First-principles data

When a Ga vacancy near the interface of Al2O3 on GaN(0001) (6.1 Å into the GaN from interface 1, the Ga face, (0001), of GaN against Al2O3, at a site bonded to 4 N) is calculated with HSE (remark: one site in one model; a metastable level; the defect moves or rebonds away from this site; not converged with the cell's size; a broken-symmetry spin state; this method missed its lab check; includes rebonding), the trap energy ET − Ev in GaN band-edge reference, vertical transition +2 → +1 is 2.89 eV, the reorganisation energy released in charge state +1 after vertical charge transition from +2 is 1.57 eV and the ΔQ (+2/+1) is 12.2 amu^½ Å.

When an N vacancy near the heterointerface of Al0.25Ga0.75N grown pseudomorphically on GaN(0001) (1.6 Å into GaN from interface 1, Ga-polarity (0001) face of GaN touching Al0.25Ga0.75N, 4 bonds to Ga) is calculated with HSE (remark: one site in one model; a metastable level; this method missed its lab check), the trap energy ET − Ev in GaN band-edge reference, vertical transition +3 → +2 is 1.45 eV, the reorganisation energy released in charge state +2 after vertical charge transition from +3 is 0.95 eV, the trap energy ET − Ev in GaN band-edge reference, vertical transition +2 → +3 is -0.33 eV, the reorganisation energy released in charge state +3 after vertical charge transition from +2 is 0.83 eV and the ΔQ (+3/+2) is 3.9 amu^½ Å.

When an N vacancy close to the Si3N4/GaN interface for the two polar orientations of GaN (1.4 Å into GaN from interface 1, Ga-polarity (0001) face of GaN touching Si3N4, 4 bonds to Ga) is calculated with HSE (remark: one site in one model; this method missed its lab check), the trap energy ET − Ev in GaN band-edge reference, vertical transition +1 → 0 is 3.62 eV, the reorganisation energy released in charge state 0 after vertical charge transition from +1 is 0.60 eV, the trap energy ET − Ev in GaN band-edge reference, vertical transition 0 → +1 is 2.25 eV, the reorganisation energy released in charge state +1 after vertical charge transition from 0 is 0.77 eV and the ΔQ (+1/0) is 2.8 amu^½ Å.

We ran HSE on near-interfacial nitrogen vacancy in the SiO2/GaN(1-100) system (in GaN, 4.4 Å from interface 2, bonded to 4 Ga atoms) (remark: one site in one model; this method missed its lab check) and found that its trap energy ET − Ev in GaN band-edge reference, vertical transition 0 → -1 is 3.83 eV, its reorganisation energy released in charge state -1 after vertical charge transition from 0 is 0.70 eV, its trap energy ET − Ev in GaN band-edge reference, vertical transition -1 → 0 is 2.37 eV, its reorganisation energy released in charge state 0 after vertical charge transition from -1 is 0.76 eV and its ΔQ (0/-1) is 3.1 amu^½ Å.